Simulation summary

crystal, method, remark, result
tetragonal TmOI(001) with a tetragonal TiAl₃(001) overlayer, r2SCAN+rVV10, -, d_min (film–substrate) 2.95 Å; interface dipole 1.03 eV
PuBr3-type DyCl₃(001) with a tetragonal MoSi₂(001) overlayer, r2SCAN+rVV10, this method failed a lab check: work of separation, ideal work of separation 0.236 J m⁻²
monoclinic La₂Si₂O₇(001) with an orthorhombic SiSe₂(110) overlayer, r2SCAN+rVV10, -, ideal work of separation 0.237 J m⁻²; d_min (film–substrate) 2.63 Å; interface dipole -1.16 eV
cubic BaSnO₃(100) with a cubic RbMnF₃(100) overlayer, r2SCAN+rVV10, -, ideal work of separation 1.79 J m⁻²; d_min (film–substrate) 2.01 Å; interface dipole 1.50 eV
tetragonal ZnGeAs₂(100) with a CrB-type NiB(010) overlayer, r2SCAN+rVV10, this method failed a lab check: work of separation, ideal work of separation 1.39 J m⁻²
hexagonal ZnS(0001)B [4H polytype] on top of cubic AlP(111)A, r2SCAN+rVV10 with HSE06 band edges, -, VBO (film relative to the substrate) -0.237 eV; CBO (film relative to the substrate) 0.940 eV
I4/mmm In(101) on C2/m NbAs2(10-1), r2SCAN+rVV10, -, ideal work of separation 1.19 J m⁻²; d_min (film–substrate) 2.75 Å; work function of the film minus that of the substrate -1.18 eV
orthorhombic CdP₂(100) with an orthorhombic NiGe(001) overlayer, r2SCAN+rVV10, this method failed a lab check: work of separation, ideal work of separation 1.40 J m⁻²
t-ZrO₂(001) with a tetragonal TaMoN(001) overlayer, r2SCAN+rVV10, this method failed a lab check: work of separation, ideal work of separation 2.44 J m⁻²
trigonal HfSe₂(0001) with a hexagonal Mg(0001) overlayer, r2SCAN+rVV10 with HSE06 band edges, this method failed a lab check: a barrier's change between two metals on one substrate, Ec − EF at the interface 0.181 eV; EF − Ev at the interface 0.818 eV
cubic antiperovskite Na₃OCl(100) with a 3C-Ag(100) overlayer, r2SCAN+rVV10, -, d_min (film–substrate) 2.30 Å; interface dipole 1.36 eV
Fm-3m Cs2PbCl6(110) on Cc Cu2SnS3(010), r2SCAN+rVV10, -, ideal work of separation 0.747 J m⁻²; d_min (film–substrate) 2.26 Å; interface dipole 1.13 eV
tetragonal CuGaSe₂(101) with a hexagonal SrAs(101̄0) overlayer, r2SCAN+rVV10, -, ideal work of separation 1.02 J m⁻²; d_min (film–substrate) 2.42 Å; interface dipole -2.38 eV
In2Se3-tet/WS₂ vdW heterojunction, r2SCAN+rVV10 with HSE06 band edges, -, CBO (top layer relative to the bottom layer) -0.173 eV
"rhombohedral NaYS₂(0001) on top of trigonal Mg₃Sb₂(101̄1), lattice match 2", r2SCAN+rVV10 with HSE06 band edges, -, VBO (film relative to the substrate) -2.81 eV; CBO (film relative to the substrate) -0.150 eV
sulvanite-type Cu₃VSe₄(110) with a CsCl-type TiRe(110) overlayer, r2SCAN+rVV10, this method failed a lab check: work of separation, ideal work of separation 3.07 J m⁻²